* Zr<sub>5</sub>Ni<sub>4</sub>Al (No. 83), ε_[110] = -1.6%, uniaxial: r²SCAN unit-cell edge length c 3.337 Å, ρ 7.048 g/cm3, average nearest-neighbor distance 2.639 Å, shortest Ni–neighbor distance in the first coordination shell 2.544 Å, longest center-to-vertex distance in the Ni coordination polyhedron 2.851 Å, strain averaged over the two transverse directions 0.581 %
* C3H5N9 (P-1), +2% biaxial strain in the (001) plane: HSE06+D3 a-axis lattice constant 4.986 Å, b 5.998 Å, unit-cell edge length c 11.89 Å, ρ 1.623 g/cm3, average nearest-neighbor distance 1.185 Å, shortest N–neighbor distance in the first coordination shell 1.016 Å
* ZrTa<sub>4</sub>Mo (No. 38): r²SCAN density of states N(E) averaged over approximately E<sub>F</sub> ± 0.2 eV 1.272 states/eV per atom
* YWAs<sub>3</sub> (No. 11), under biaxial strain of -1% in the (001) plane: r²SCAN longest center-to-vertex distance in the W coordination polyhedron 2.623 Å, (001) out-of-plane strain 0.763 %
* InGaMgO<sub>4</sub> (No. 160): r²SCAN calculated E<sub>gap</sub> 2.76 eV
* LaCdPSe (No. 166): TASK harmonic average of the effective mass of holes over crystal directions 0.966 mₑ
* NbPtAg<sub>3</sub>Pd (No. 1): SevenNet-0 (machine-learned potential) G<sub>VRH</sub> 35.60 GPa, polycrystalline Young's modulus (Hill) 99.13 GPa, highest phonon frequency at q = 0 for the cell used in the calculation 200.9 cm^-1, energy difference ΔE with respect to the Pm ordered configuration 0.205 meV per atom, Poisson's ratio (Hill) 0.392, v<sub>L</sub> (polycrystal) 4.125 km s⁻¹
* NaB<sub>6</sub>C (No. 38): HSE electron band mass 0.35 mₑ
* In<sub>2</sub>AlBP<sub>4</sub> (No. 38): r²SCAN median optical transition energy E<sub>med</sub> 4.574 eV
* Al<sub>3</sub>BNP<sub>3</sub> (No. 8): PET-MAD-S 1.6 (machine-learned potential) bulk modulus 102 GPa
* Ga13C2 (R-3m): PET-OMat-S (machine-learned potential) lowest zone-center optical phonon frequency (negative if imaginary) 54.65 cm^-1
* Ca3SnF2 (Cmcm), at 2 GPa: SG4 (remark: doubtful) harmonic average of the effective mass of holes over crystal directions 1.713 mₑ
* ordered Mo<sub>0.5</sub>W<sub>0.5</sub>Al<sub>5</sub> (No. 149): EAM (force field) volume per atom 17.0 Å³ per atom
* Hf<sub>3</sub>VCo<sub>4</sub> (No. 123), under biaxial strain of -2% in the (001) plane: r²SCAN density of states N(E) averaged over approximately E<sub>F</sub> ± 0.2 eV 0.435 states/eV per atom, electron spin polarization in an energy window around E<sub>F</sub> 65.66 %, largest local magnetic moment (spin contribution) 1.437 μ_B
* Ta<sub>2</sub>GaC (No. 166): r²SCAN ρ 12.82 g/cm3, average nearest-neighbor distance 2.336 Å, a-axis lattice constant 3.121 Å, unit-cell edge length c 20.43 Å, average distance from the Ta site to its 3 nearest neighbors 2.167 Å [observed: Ta2GaC (P63/mmc): density 13.05 g/cm³ (theoretical density from lattice parameters)]
* C<sub>5</sub>H<sub>5</sub>ClIN (No. 11), ε_[001] = -2.25%, uniaxial: rVV10 (remark: doubtful) harmonic average of the effective mass of holes over crystal directions 2.953 mₑ